Computed values

## LaYO2(O2) (Cm)
r2SCAN results
r.m.s. amplitude of vibration of lanthanum parallel to the a axis at 298 K: 0.065 Å
u_rms(La) along b at 298 K: 0.065 Å
u_rms of La along c at 298 K: 0.068 Å
r.m.s. amplitude of vibration of yttrium parallel to the a axis at 298 K: 0.071 Å
u_rms(Y) along b at 298 K: 0.070 Å
u_rms of Y along c at 298 K: 0.063 Å

## MgNiPdF6 (P4_2nm)
r²SCAN+U results
u_rms of Mg along c at 298 K: 0.077 Å
u_rms of Mg perpendicular to c at 298 K: 0.084 Å
u_rms of Ni along c at 298 K: 0.072 Å
u_rms of Ni perpendicular to c at 298 K: 0.079 Å
u_rms of Pd along c at 298 K: 0.073 Å
u_rms of Pd perpendicular to c at 298 K: 0.078 Å

## Ba2MnGe2O7 (P-421m)
r²SCAN+U results
u_rms of O along c at 298 K: 0.098 Å
u_rms of O perpendicular to c at 298 K: 0.115 Å

## La3BeCrS7 (P6_3)
r2SCAN results
u_rms of S along c at 298 K: 0.093 Å
u_rms of S perpendicular to c at 298 K: 0.093 Å

## Y4Ga2O9 (P2_1/c)
r2SCAN results
r.m.s. amplitude of vibration of yttrium parallel to the a axis at 298 K: 0.066 Å
u_rms(Y) along b at 298 K: 0.068 Å
u_rms of Y along c at 298 K: 0.074 Å
r.m.s. amplitude of vibration of gallium parallel to the a axis at 298 K: 0.070 Å
u_rms(Ga) along b at 298 K: 0.066 Å
u_rms of Ga along c at 298 K: 0.065 Å

## dashkovaite (C2H6MgO6)
r²SCAN+rVV10 results
r.m.s. amplitude of vibration of carbon parallel to the a axis at 298 K: 0.129 Å
u_rms(C) along b at 298 K: 0.134 Å
u_rms of C along c at 298 K: 0.140 Å
r.m.s. amplitude of vibration of oxygen parallel to the a axis at 298 K: 0.129 Å
u_rms(O) along b at 298 K: 0.156 Å
u_rms of O along c at 298 K: 0.141 Å

## kesterite Cu2ZnGeTe4
r²SCAN+rVV10 results
u_rms of Te along c at 298 K: 0.103 Å
u_rms of Te perpendicular to c at 298 K: 0.103 Å

## hcp Ni
r2SCAN results
u_rms of Ni along c at 298 K: 0.072 Å
u_rms of Ni perpendicular to c at 298 K: 0.068 Å